Relaxed structures from a DFT study of Ga on Si's site near the interface of SiO2 on the polar faces of Al0.25Ga0.75N

They can include metastable forms and reference structures, such as a clean host or a free molecule. Learned potentials proposed many of the starting structures, and made any amorphous part.

A periodic cell (Al20Ga60H6N75O73Si32, charge +2, net moment 1 μB), relaxed in r2SCAN:
266
Lattice="11.4786 0 0 -0.4415 11.4701 0 0.8757 -0.6175 24.9292" pbc="T T T"
N 2.308 8.813 0.432
N 8.521 7.174 0.495
N 4.624 11.052 0.583
N 9.428 4.15 0.708
N 3.325 5.69 0.746
N 0.187 6.417 0.712
N 5.426 7.924 0.688
N 6.289 4.948 0.796
N 7.783 10.307 0.841
N 1.877 0.386 0.867
N 10.372 1.112 0.939
N 7.236 1.905 0.851
N 4.149 2.677 0.91
N 1.05 3.367 0.865
N 10.758 9.543 0.859
Ga 10.324 7.693 1.247
Ga 4.093 9.293 1.226
Ga 6.799 0.081 1.347
Ga 3.742 0.833 1.308
Ga 8.094 5.417 1.318
Ga 1.937 7.012 1.28
Ga 7.234 8.505 1.323
Al 1.057 10.038 1.293
Ga 9.026 2.381 1.423
Ga 2.801 3.942 1.447
Ga 11.184 4.678 1.368
Al 5.027 6.189 1.43
Al 9.486 10.834 1.445
Al 0.594 1.631 1.469
Ga 5.923 3.177 1.462
N 10.295 7.704 3.225
N 4.12 9.215 3.225
N 1.117 9.966 3.209
N 6.787 0.081 3.298
N 3.737 0.845 3.279
N 0.638 1.627 3.333
N 11.192 4.675 3.309
N 8.063 5.442 3.28
N 5.021 6.213 3.31
N 1.991 6.998 3.267
N 7.176 8.47 3.268
N 9.456 10.778 3.32
N 8.99 2.395 3.364
N 5.924 3.203 3.385
N 2.827 3.98 3.373
Ga 1.963 0.312 3.885
Ga 10.337 1.105 3.943
Ga 4.145 2.64 3.948
Al 6.338 4.963 3.936
Al 3.275 5.734 3.929
Ga 0.183 6.468 3.895
Ga 8.539 7.22 3.92
Al 5.441 7.984 3.888
Al 2.397 8.746 3.896
Ga 10.797 9.487 3.876
Ga 7.673 10.266 3.926
Ga 4.587 11.013 3.919
Ga 7.22 1.867 3.967
Ga 1.049 3.414 3.964
Ga 9.418 4.193 3.952
N 1.954 0.326 5.833
N 6.345 4.958 5.831
N 3.247 5.743 5.831
N 5.433 8.018 5.797
N 2.42 8.724 5.825
N 10.791 9.497 5.828
N 10.335 1.097 5.88
N 7.207 1.827 5.906
N 4.135 2.636 5.89
N 1.012 3.429 5.897
N 9.463 4.2 5.898
N 0.203 6.439 5.873
N 8.545 7.237 5.873
N 7.639 10.297 5.885
N 4.615 10.997 5.888
Al 1.943 6.971 6.442
Al 6.781 0.075 6.49
Ga 3.717 0.827 6.484
Ga 0.633 1.606 6.485
Ga 8.996 2.381 6.469
Ga 5.916 3.171 6.497
Ga 2.801 3.942 6.464
Al 11.204 4.685 6.474
Ga 8.099 5.451 6.53
Ga 5.029 6.236 6.511
Ga 10.325 7.731 6.484
Ga 7.194 8.496 6.513
Al 4.157 9.245 6.463
Ga 1.072 10.018 6.469
Ga 9.448 10.764 6.463
N 6.781 0.091 8.391
N 3.69 0.872 8.442
N 0.666 1.562 8.433
N 8.996 2.369 8.393
N 2.826 3.903 8.407
N 11.202 4.657 8.368
N 1.94 6.947 8.352
N 10.3 7.756 8.443
N 4.195 9.219 8.379
N 1.082 10.081 8.439
N 9.459 10.75 8.404
N 5.883 3.21 8.454
N 8.056 5.431 8.488
N 5.078 6.233 8.509
N 7.155 8.466 8.483
Al 4.136 2.656 8.945
Ga 2.398 8.751 8.937
Ga 10.328 1.084 8.993
Ga 7.227 1.891 9.035
Ga 1.049 3.37 9.045
Ga 9.433 4.148 9.037
Ga 3.294 5.673 9.034
Ga 0.138 6.445 8.979
Ga 7.681 10.269 9.022
Ga 4.579 11.029 9.037
Al 1.977 0.354 9.065
Al 6.336 4.934 9.138
Ga 8.534 7.225 9.124
Ga 10.803 9.526 9.106
Al 5.438 7.997 9.161
N 4.092 2.718 10.789
N 10.313 1.1 10.897
N 0.168 6.467 10.925
N 2.376 8.676 10.871
N 7.713 10.273 10.941
N 2.008 0.382 11.011
N 7.271 1.9 10.986
N 0.992 3.293 11.007
N 9.45 4.085 10.955
N 3.219 5.706 11.028
N 4.549 11.013 11.025
N 6.33 4.913 11.098
N 8.548 7.226 11.077
N 10.847 9.566 11.12
Al 1.899 6.948 11.209
N 5.358 8.069 11.153
Ga 6.804 0.098 11.536
Ga 3.817 0.985 11.531
Al 0.563 1.51 11.586
Al 9.031 2.344 11.588
Ga 5.838 3.068 11.585
Ga 2.768 3.885 11.621
Ga 11.206 4.65 11.563
Ga 1.205 10.05 11.631
Ga 9.444 10.817 11.588
Ga 8.154 5.392 11.677
Ga 7.221 8.531 11.713
Al 3.956 9.33 11.664
Ga 4.994 6.21 11.799
Ga 10.34 7.733 11.763
O 5.086 1.946 13.019
O 2.632 9.801 13.095
O 11.727 0.897 13.192
H 2.736 3.77 13.16
O 6.967 -0.064 13.303
O 9.345 2.113 13.276
O 11.337 5.027 13.336
H 10.507 7.815 13.295
O 8.656 5.168 13.405
O 7.522 8.903 13.48
O 5.009 6.016 13.615
O 9.096 11.012 13.759
Si 10.32 1.049 13.991
Si 7.502 10.399 14.071
Si 10.028 5.181 14.247
O 3.3 7.731 14.508
Si 5.207 2.286 14.625
O 6.351 3.471 14.705
Si 2.993 9.307 14.658
Si 4.119 6.376 14.911
O 4.374 10.103 14.852
O 3.724 2.749 15.074
O 2.951 5.26 15.143
O 10.079 6.503 15.202
O 10.077 3.924 15.303
O 10.657 1.421 15.522
O 1.141 3.255 15.513
O 5.625 1.056 15.573
O 6.897 10.479 15.58
Si 2.66 3.777 15.733
O 7.667 5.744 15.78
O 1.889 9.517 15.81
Si 5.349 10.937 15.844
Si 7.101 4.218 15.944
Si 11.13 2.897 16.065
O 4.977 6.585 16.301
Si 8.906 6.717 16.296
O 8.648 8.311 16.497
O 8.278 3.226 16.555
O 10.916 9.666 16.62
O 5.978 4.314 17.107
Si 0.95 9.36 17.144
O 2.929 3.808 17.302
O 4.805 10.548 17.305
Si 9.481 9.421 17.36
O 10.91 3.06 17.631
Si 5.554 5.806 17.641
O 9.351 6.164 17.748
O 8.606 10.747 17.66
O 1.042 7.886 17.86
O 1.421 10.471 18.24
Ga 9.217 3.065 18.293
O 6.829 6.422 18.454
Si 3.086 4.602 18.682
O 4.348 5.619 18.683
O 9.912 8.902 18.841
O 1.792 5.523 18.942
Si 4.873 10.981 18.863
Si 8.428 -0.004 19.014
Si 8.307 5.877 18.976
O 6.844 -0.168 19.142
O 4.454 0.882 19.056
O 8.831 1.518 19.058
Si 1.32 7.037 19.239
O 8.362 4.311 19.271
Si 1.612 -0.379 19.729
O 3.371 3.414 19.728
O 2.012 1.18 19.829
O 4.356 9.73 19.781
Si 3.491 1.83 19.959
O 2.5 7.817 20.028
O 11.112 10.922 20.145
O 11.504 6.819 20.206
Si 9.932 9.827 20.188
O 8.801 6.687 20.294
O 8.563 10.645 20.305
Si 3.176 9.113 20.707
O 2.071 10.297 20.826
Si 10.165 7.151 21.034
O 10.145 8.739 21.347
O 4.122 1.79 21.451
O 5.867 -0.248 22.052
O 3.598 8.683 22.239
Si 5.069 1.064 22.478
O 10.119 6.456 22.541
O 6.096 8.607 23.148
O 6.288 1.941 23.166
O 1.585 7.235 23.224
O 5.415 3.999 23.349
O 11.554 4.212 23.291
O 10.164 1.9 23.425
O 8.894 4.176 23.367
O 2.809 4.593 23.369
O 7.415 6.197 23.425
O 1.523 0.859 23.509
O 4.771 6.461 23.483
Si 2.662 8.361 23.543
Ga 6.002 10.347 23.541
O 8.182 -0.584 23.576
O 8.676 8.299 23.557
O 10.323 10.321 23.625
O 4.095 0.511 23.683
Ga 1.251 5.508 23.688
Si 9.015 6.733 23.683
O 1.903 9.806 23.693
Si 10.267 3.445 23.824
Ga 7.157 4.188 23.785
Ga 11.256 0.568 23.884
Si 4.243 4.975 23.892
Si 6.15 7.224 23.853
Si 2.655 -0.117 24.041
Si 8.851 9.832 23.997
H 8.13 1.26 24.756
H 5.091 2.113 24.825
H 1.949 2.743 24.769
H 11.578 9.02 24.767

A periodic cell (Al20Ga60H6N75O73Si32, charge +3), relaxed in r2SCAN:
266
Lattice="11.4786 0 0 -0.4415 11.4701 0 0.8757 -0.6175 24.9292" pbc="T T T"
N 2.299 8.815 0.448
N 8.494 7.16 0.481
N 4.623 11.045 0.596
N 9.405 4.138 0.702
N 3.296 5.695 0.733
N 0.16 6.425 0.715
N 5.417 7.912 0.689
N 6.243 4.88 0.754
N 7.782 10.295 0.845
N 1.887 0.397 0.872
N 10.375 1.11 0.943
N 7.227 1.883 0.875
N 1.036 3.376 0.863
N 10.756 9.541 0.854
N 4.133 2.674 0.953
Ga 10.29 7.693 1.228
Ga 4.092 9.278 1.217
Ga 3.747 0.827 1.318
Ga 11.158 4.68 1.345
Ga 8.036 5.395 1.256
Ga 1.92 7.015 1.271
Ga 7.218 8.488 1.305
Al 1.055 10.046 1.281
Ga 6.796 0.06 1.351
Ga 9.017 2.372 1.407
Ga 2.788 3.955 1.437
Al 5.019 6.16 1.386
Al 9.485 10.827 1.433
Al 0.6 1.637 1.459
Ga 5.911 3.152 1.496
N 10.28 7.706 3.22
N 4.111 9.212 3.228
N 1.106 9.97 3.208
N 6.781 0.071 3.31
N 3.731 0.84 3.296
N 0.63 1.628 3.333
N 11.177 4.678 3.302
N 8.042 5.435 3.254
N 5.012 6.203 3.289
N 1.977 6.999 3.266
N 7.166 8.466 3.263
N 9.449 10.779 3.318
N 8.983 2.389 3.364
N 5.916 3.19 3.415
N 2.814 3.981 3.374
Ga 1.956 0.309 3.881
Ga 10.332 1.103 3.934
Ga 4.129 2.637 3.949
Ga 9.399 4.197 3.926
Al 6.324 4.962 3.925
Al 3.268 5.737 3.915
Ga 0.173 6.473 3.878
Ga 8.523 7.209 3.896
Al 5.429 7.974 3.87
Al 2.389 8.747 3.887
Ga 10.792 9.485 3.863
Ga 7.668 10.253 3.917
Ga 4.578 11.002 3.92
Ga 7.214 1.855 3.967
Ga 1.039 3.42 3.951
N 1.944 0.331 5.836
N 6.334 4.962 5.828
N 3.239 5.749 5.825
N 5.423 8.017 5.79
N 2.409 8.731 5.823
N 10.783 9.503 5.824
N 10.327 1.1 5.88
N 7.202 1.828 5.912
N 4.124 2.64 5.895
N 1.004 3.434 5.893
N 9.452 4.203 5.886
N 0.193 6.446 5.865
N 8.535 7.236 5.861
N 7.634 10.296 5.884
N 4.606 10.998 5.893
Al 1.936 6.978 6.431
Al 6.772 0.073 6.486
Ga 3.71 0.83 6.482
Ga 0.627 1.613 6.478
Ga 8.988 2.388 6.46
Ga 5.907 3.177 6.49
Ga 2.795 3.952 6.456
Al 11.194 4.694 6.458
Ga 8.085 5.455 6.517
Ga 5.018 6.24 6.506
Ga 10.313 7.735 6.467
Ga 7.181 8.495 6.5
Al 4.147 9.246 6.46
Ga 1.065 10.021 6.466
Ga 9.438 10.766 6.455
N 1.935 6.956 8.346
N 6.776 0.094 8.389
N 3.685 0.879 8.442
N 0.66 1.571 8.43
N 8.991 2.377 8.389
N 2.82 3.913 8.403
N 11.195 4.667 8.358
N 10.291 7.769 8.433
N 4.187 9.223 8.378
N 1.076 10.088 8.44
N 9.454 10.757 8.402
N 5.878 3.215 8.451
N 8.049 5.437 8.479
N 5.071 6.238 8.509
N 7.147 8.472 8.476
Al 4.131 2.663 8.942
Ga 2.393 8.757 8.944
Ga 10.325 1.09 8.988
Ga 7.219 1.894 9.03
Ga 1.047 3.381 9.034
Ga 9.427 4.16 9.026
Ga 3.285 5.682 9.035
Ga 0.138 6.459 8.959
Ga 7.675 10.273 9.018
Ga 4.571 11.033 9.036
Al 1.975 0.361 9.066
Al 6.329 4.94 9.136
Ga 8.528 7.232 9.109
Ga 10.8 9.535 9.103
Al 5.43 8.002 9.161
N 4.088 2.732 10.789
N 10.31 1.11 10.89
N 9.449 4.095 10.945
N 0.155 6.496 10.905
N 2.371 8.687 10.883
N 7.711 10.282 10.935
N 2.008 0.396 11.01
N 7.269 1.906 10.98
N 0.994 3.307 10.993
N 3.209 5.716 11.031
N 4.545 11.021 11.02
N 6.329 4.922 11.1
N 8.541 7.238 11.063
N 10.845 9.581 11.123
Al 1.89 6.961 11.229
N 5.353 8.078 11.154
Ga 6.796 0.106 11.533
Ga 3.821 0.997 11.544
Ga 11.207 4.665 11.539
Al 0.564 1.524 11.579
Al 9.026 2.354 11.582
Ga 5.836 3.075 11.588
Ga 2.763 3.895 11.625
Ga 1.209 10.069 11.641
Ga 9.436 10.83 11.601
Ga 8.151 5.403 11.674
Ga 10.326 7.746 11.744
Ga 7.212 8.54 11.708
Al 3.954 9.344 11.677
Ga 4.988 6.22 11.804
O 5.087 1.929 13.002
O 2.653 9.832 13.108
O 11.723 0.913 13.182
H 2.733 3.766 13.166
O 6.96 -0.084 13.297
O 9.342 2.128 13.266
O 11.403 5.12 13.282
H 10.456 7.846 13.289
O 8.732 5.201 13.377
O 7.548 8.903 13.469
O 5.01 6.032 13.617
O 9.098 11.025 13.735
Si 10.318 1.067 13.986
Si 7.513 10.398 14.067
Si 10.108 5.202 14.232
O 3.246 7.71 14.465
Si 5.223 2.261 14.616
O 6.376 3.432 14.694
Si 2.996 9.295 14.667
Si 4.107 6.389 14.91
O 4.408 10.024 14.893
O 3.747 2.739 15.063
O 2.978 5.242 15.166
O 10.108 6.527 15.192
O 10.188 3.963 15.254
O 5.609 1.012 15.547
O 10.651 1.434 15.514
O 1.19 3.207 15.55
O 6.926 10.475 15.579
Si 2.696 3.754 15.761
O 7.718 5.661 15.78
O 1.904 9.519 15.827
Si 5.37 10.909 15.858
Si 11.146 2.912 16.044
Si 7.098 4.136 15.995
O 4.96 6.673 16.29
Si 8.919 6.678 16.29
O 8.666 8.277 16.515
O 10.931 9.665 16.639
O 8.112 3.095 16.663
O 5.871 4.37 17.032
Si 0.971 9.374 17.17
O 2.973 3.786 17.326
O 4.864 10.556 17.34
Si 9.501 9.393 17.374
O 10.863 3.064 17.612
Si 5.524 5.85 17.611
O 9.372 6.128 17.743
O 8.612 10.717 17.683
O 1.059 7.902 17.889
Ga 9.129 3.019 18.212
O 1.442 10.504 18.252
O 6.84 6.417 18.41
Si 3.111 4.6 18.698
O 4.341 5.66 18.679
O 1.797 5.505 18.93
O 9.942 8.886 18.855
Si 4.902 10.982 18.9
Si 8.466 -0.039 19.05
Si 8.304 5.868 18.957
O 4.499 0.886 19.096
O 8.899 1.486 19.111
O 6.88 -0.163 19.196
O 8.325 4.292 19.246
Si 1.34 7.02 19.25
Si 1.658 -0.374 19.76
O 3.408 3.425 19.755
O 4.384 9.716 19.79
O 2.1 1.17 19.94
Si 3.576 1.85 20.037
O 2.534 7.783 20.034
O 11.524 6.789 20.22
Si 9.985 9.806 20.206
O 11.149 10.918 20.162
O 8.816 6.668 20.271
O 8.606 10.613 20.333
Si 3.203 9.084 20.714
O 2.088 10.252 20.835
Si 10.178 7.118 21.039
O 10.187 8.707 21.355
O 4.308 1.875 21.482
O 5.854 -0.234 22.077
O 3.62 8.654 22.241
O 10.077 6.412 22.532
Si 5.22 1.158 22.566
O 5.348 4.144 23.243
O 6.122 8.62 23.167
O 6.411 1.957 23.346
O 11.493 4.24 23.3
O 1.545 7.286 23.251
O 10.178 1.886 23.417
O 8.799 4.099 23.39
O 2.751 4.659 23.361
O 7.39 6.22 23.403
O 1.553 0.874 23.519
O 4.69 6.562 23.526
O 8.722 8.307 23.545
Ga 6.015 10.356 23.542
O 8.2 -0.578 23.581
Si 2.683 8.363 23.55
O 10.341 10.326 23.645
O 4.141 0.596 23.709
Ga 7.043 3.759 23.725
Ga 1.192 5.546 23.674
Si 8.955 6.718 23.66
O 1.977 9.839 23.694
Si 10.216 3.437 23.808
Si 6.146 7.214 23.839
Ga 11.286 0.571 23.868
Si 4.195 5.044 23.864
Si 2.715 -0.081 24.037
Si 8.861 9.829 23.997
H 8.087 1.234 24.779
H 1.939 2.751 24.766
H 11.578 9.016 24.761
H 5.092 2.101 24.868

A periodic cell (Al20Ga60H6N75O73Si32, charge -1), relaxed in r2SCAN:
266
Lattice="11.4786 0 0 -0.4415 11.4701 0 0.8757 -0.6175 24.9292" pbc="T T T"
N 8.489 7.169 0.484
N 2.294 8.83 0.451
N 4.618 11.055 0.59
N 9.4 4.147 0.696
N 3.288 5.709 0.732
N 0.154 6.437 0.712
N 5.416 7.92 0.694
N 6.235 4.885 0.751
N 10.754 9.555 0.847
N 7.781 10.305 0.841
N 1.878 0.411 0.87
N 10.372 1.124 0.936
N 7.224 1.894 0.872
N 1.031 3.387 0.856
N 4.131 2.689 0.958
Ga 10.287 7.705 1.233
Ga 4.09 9.292 1.218
Ga 6.792 0.071 1.345
Ga 3.743 0.841 1.312
Ga 11.151 4.692 1.345
Ga 8.025 5.4 1.252
Ga 1.914 7.026 1.272
Ga 7.217 8.5 1.308
Al 1.051 10.06 1.282
Ga 9.012 2.383 1.411
Ga 2.784 3.966 1.435
Al 5.016 6.164 1.383
Al 9.482 10.845 1.433
Al 0.591 1.649 1.462
Ga 5.91 3.162 1.502
N 8.037 5.447 3.246
N 10.276 7.719 3.216
N 4.109 9.223 3.225
N 1.104 9.982 3.202
N 6.779 0.084 3.301
N 3.729 0.852 3.289
N 0.63 1.642 3.326
N 11.173 4.687 3.292
N 5.008 6.215 3.284
N 1.974 7.012 3.262
N 7.162 8.479 3.26
N 9.447 10.791 3.309
N 8.977 2.402 3.356
N 5.913 3.203 3.416
N 2.81 3.995 3.368
Ga 1.953 0.326 3.883
Ga 10.328 1.119 3.935
Ga 9.394 4.208 3.93
Al 6.323 4.974 3.926
Al 3.264 5.747 3.915
Ga 0.165 6.481 3.881
Ga 8.518 7.22 3.899
Al 5.427 7.986 3.871
Al 2.385 8.76 3.887
Ga 10.786 9.5 3.867
Ga 7.665 10.27 3.919
Ga 4.578 11.018 3.921
Ga 7.213 1.868 3.971
Ga 4.125 2.651 3.951
Ga 1.033 3.433 3.955
N 1.946 0.341 5.828
N 6.334 4.976 5.822
N 3.239 5.759 5.817
N 5.422 8.029 5.785
N 2.412 8.742 5.814
N 10.785 9.514 5.816
N 10.328 1.113 5.869
N 7.199 1.838 5.907
N 4.122 2.651 5.89
N 1.001 3.446 5.885
N 9.45 4.216 5.877
N 0.193 6.454 5.855
N 8.533 7.248 5.854
N 7.632 10.31 5.877
N 4.608 11.009 5.888
Al 1.934 6.988 6.429
Al 6.774 0.087 6.492
Ga 3.708 0.842 6.486
Ga 0.626 1.624 6.483
Ga 8.99 2.399 6.464
Ga 5.907 3.188 6.495
Ga 2.788 3.962 6.465
Al 11.191 4.7 6.463
Ga 8.089 5.465 6.526
Ga 5.019 6.249 6.512
Ga 10.313 7.747 6.471
Ga 7.184 8.508 6.506
Al 4.148 9.257 6.461
Ga 1.065 10.033 6.469
Ga 9.441 10.78 6.457
N 11.197 4.675 8.346
N 1.941 6.969 8.328
N 6.775 0.109 8.386
N 3.687 0.89 8.437
N 0.666 1.581 8.425
N 8.991 2.389 8.381
N 5.88 3.231 8.447
N 2.822 3.924 8.399
N 10.293 7.778 8.418
N 4.188 9.236 8.374
N 1.082 10.1 8.434
N 9.455 10.769 8.39
N 8.05 5.448 8.476
N 5.073 6.25 8.506
N 7.148 8.485 8.47
Ga 2.392 8.762 8.941
Ga 10.324 1.103 8.984
Ga 7.222 1.912 9.035
Al 4.131 2.68 8.95
Ga 9.432 4.169 9.034
Ga 3.283 5.693 9.044
Ga 0.134 6.47 8.961
Ga 7.677 10.286 9.017
Ga 4.574 11.048 9.042
Al 1.976 0.375 9.067
Ga 1.043 3.397 9.053
Al 6.336 4.954 9.145
Ga 8.531 7.244 9.119
Ga 10.793 9.544 9.102
Al 5.435 8.015 9.161
N 4.105 2.736 10.781
N 10.319 1.121 10.88
N 9.452 4.106 10.941
N 0.17 6.498 10.882
N 2.376 8.692 10.878
N 7.718 10.295 10.929
N 2.018 0.4 11.011
N 7.273 1.919 10.983
N 1.006 3.316 10.997
N 3.216 5.73 11.023
N 4.55 11.029 11.023
N 6.336 4.935 11.102
N 8.555 7.246 11.056
N 5.359 8.088 11.146
N 10.848 9.587 11.098
Al 1.889 6.959 11.227
Ga 6.813 0.114 11.533
Ga 3.835 1.016 11.548
Al 0.567 1.541 11.573
Al 9.042 2.369 11.568
Ga 5.837 3.086 11.593
Ga 11.211 4.68 11.553
Ga 1.2 10.068 11.612
Ga 9.453 10.842 11.582
Ga 2.767 3.896 11.662
Ga 8.182 5.41 11.688
Ga 7.236 8.544 11.695
Al 3.961 9.347 11.676
Ga 4.993 6.221 11.801
Ga 10.346 7.744 11.771
O 5.077 1.938 13.016
O 2.683 9.79 13.123
O 11.724 0.917 13.171
H 2.836 3.789 13.176
O 6.956 -0.088 13.299
O 9.332 2.113 13.25
O 11.414 5.178 13.277
H 10.545 7.865 13.285
O 8.736 5.263 13.389
O 7.549 8.902 13.461
O 5.011 6.052 13.616
O 9.104 11.025 13.726
Si 10.32 1.076 13.983
Si 7.522 10.395 14.053
Si 10.113 5.218 14.233
O 3.247 7.684 14.547
Si 5.223 2.257 14.637
O 6.362 3.422 14.731
Si 3.012 9.271 14.691
Si 4.141 6.364 14.941
O 4.422 9.998 14.927
O 3.743 2.686 15.115
O 10.192 3.947 15.203
O 3.025 5.213 15.213
O 10.121 6.511 15.242
O 5.617 0.987 15.542
O 10.664 1.427 15.505
O 1.186 3.206 15.552
O 6.947 10.46 15.572
Si 2.694 3.723 15.775
O 1.906 9.526 15.841
O 7.747 5.581 15.879
Si 5.398 10.897 15.866
Si 11.119 2.932 16.043
Si 7.134 4.041 16.065
O 5.021 6.645 16.303
Si 8.947 6.613 16.345
O 8.663 8.22 16.575
O 10.924 9.631 16.648
O 8.103 2.955 16.676
O 5.888 4.31 17.09
Si 0.963 9.364 17.178
O 2.948 3.748 17.351
Si 9.494 9.35 17.405
O 4.907 10.553 17.356
O 10.857 3.065 17.604
Si 5.574 5.802 17.623
O 8.603 10.66 17.726
O 9.416 6.109 17.809
O 1.083 7.893 17.903
Ga 9.117 2.965 18.215
O 1.425 10.501 18.263
O 6.861 6.374 18.463
Si 3.129 4.583 18.698
O 4.349 5.65 18.665
O 10.003 8.875 18.881
Si 4.943 10.968 18.92
O 1.817 5.492 18.954
Si 8.333 5.803 18.997
Si 8.492 -0.044 19.09
O 4.513 0.861 19.116
O 8.976 1.445 19.157
O 6.903 -0.185 19.251
O 8.375 4.248 19.302
Si 1.349 7.003 19.262
Si 1.667 -0.373 19.774
O 3.436 3.416 19.766
O 4.391 9.686 19.776
O 2.126 1.165 19.967
Si 3.61 1.841 20.054
O 2.538 7.769 20.053
O 11.539 6.763 20.237
Si 10.01 9.795 20.23
O 11.166 10.923 20.202
O 8.82 6.663 20.301
O 8.619 10.566 20.367
Si 3.218 9.076 20.713
O 2.103 10.242 20.835
Si 10.184 7.106 21.043
O 10.237 8.693 21.374
O 4.349 1.893 21.494
O 5.773 -0.272 22.087
O 3.627 8.642 22.241
Si 5.248 1.154 22.584
O 10.091 6.412 22.552
O 6.143 8.627 23.174
O 5.336 4.157 23.256
O 11.488 4.25 23.301
O 1.534 7.312 23.261
O 6.451 1.918 23.373
O 10.182 1.9 23.404
O 8.779 4.097 23.404
O 2.745 4.698 23.356
O 7.392 6.24 23.404
O 1.546 0.878 23.507
O 4.68 6.591 23.545
O 8.741 8.316 23.545
Si 2.689 8.374 23.549
Ga 6.016 10.367 23.519
O 8.202 -0.572 23.582
O 10.34 10.339 23.636
O 4.128 0.658 23.736
Ga 7.017 3.7 23.717
Ga 1.178 5.567 23.679
Si 8.955 6.726 23.661
O 2.003 9.861 23.685
Si 10.206 3.447 23.805
Si 6.147 7.223 23.843
Ga 11.28 0.583 23.877
Si 4.198 5.063 23.858
Si 2.719 -0.055 24.036
Si 8.865 9.84 23.993
H 8.065 1.251 24.775
H 1.936 2.761 24.759
H 11.575 9.027 24.755
H 5.098 2.117 24.873
